- (11-1)-oriented monoclinic Mo2ZrO8 surface (C2/c): DFT (r2SCAN) surface energy 0.6 J/m²
- Ga2GeTe4 (I4): hybrid DFT (HSE06) computed least direct gap 1.05 eV, computed band gap with spin-orbit coupling 0.81 eV
- Pb3Cs4Ge (P-43n): r²SCAN+rVV10 formation energy -0.4 eV per atom
- Cu3CaSe3 (P63/mmc): r²SCAN+rVV10 formation energy -0.7 eV per atom
- FeBeSiO4 (R-3): r²SCAN+U, at 300 K with vibrations volume at 300 K with vibrations by r2SCAN+U 10.66 Å³ per atom
- BaSr2Ca2Ge2N6 (C2/m): hybrid DFT (HSE06) computed least direct gap 3.07 eV
- AlGaNiO4 (Imma), temperature: 300: Boltzmann equation in PET-OMat, on a structure that the potential relaxed and DFT didn't mean lattice thermal conductivity at 300 K by the Boltzmann equation in a learned potential 33.12 W/(m K), lattice thermal conductivity in its best direction at 300 K by the Boltzmann equation in a learned potential 34.70 W/(m K), lattice thermal conductivity in its worst direction at 300 K by the Boltzmann equation in a learned potential 31.07 W/(m K), ratio of the best direction's lattice thermal conductivity to the worst's at 300 K by the Boltzmann equation in a learned potential 1.12, mean lattice thermal conductivity with one isotope of each element at 300 K by the Boltzmann equation in a learned potential 33.80 W/(m K), mean width of the phonons, as a share of their frequency, at 300 K by the Boltzmann equation in a learned potential 0.81 %
- MoTeSe (Pm): r²SCAN+rVV10 computed band gap 1.0 eV
- Os2PoTe3 (R-3): r²SCAN+rVV10 volume 23 Å³ per atom
- WCu2O4 (P-1): DFT (r2SCAN) bulk modulus 61 GPa
- BaPtSi2P (I4mm), (110) surface: DFT (PBEsol) work function 3.5 eV
- PdMnO4 (P21/c): r²SCAN+U shear modulus 76 GPa, Young's modulus 192 GPa